Simulation summary

At the SCAN level, monoclinic TiSnBr6 in No. 12 (remark: doubtful: it includes the strain energy of another functional's geometry) shows an E_form of -1.23 eV per atom.
At the DFT (LDA) level, trigonal ordered Cs0.5K2.5Sb in No. 156 shows a K_0 of 17 GPa.
At the GLLB-SC level, rhombohedral Cd6S5Te in No. 146 shows a conduction-band effective mass of 0.15 m_0.
At the DFT (LDA) level, hexagonal Mn6Ge2P in No. 189 (no spin) shows a calculated band gap of 0.00 eV.
At the DFT (r2SCAN) level, FeB-type MnB in Pnma (+0.75% biaxial strain in the (010) plane) shows an average DOS within approximately ±0.2 eV of the Fermi level of 0.222 states/eV per atom, a spin polarization near the Fermi level of -25.30 %, a maximum local spin moment of 2.304 μ_B, a strain energy of 1.441 meV per atom and a mean in-plane stress σ_∥ (positive = tensile) of 3.780 GPa.
At the DFT (LDA) level, tetragonal Ni4PtRu2Mn in No. 123 shows a minimum optical phonon frequency ω_min at the Γ point (imaginary modes negative) of 113.1 cm⁻¹.
At the DFT (PBEsol) level, rhombohedral ordered Sc2GeTe0.25Se0.75 in No. 166 (on the lattice of Sc8Si4TeSe3) (remark: doubtful: differences from other cells or methods may come from unequal k-meshes, smearings or other settings) shows a K_0 of 84 GPa.
According to DFT (r2SCAN), trigonal BePb5S3Se3 in No. 156 has a conduction-band effective mass of 0.57 m_0.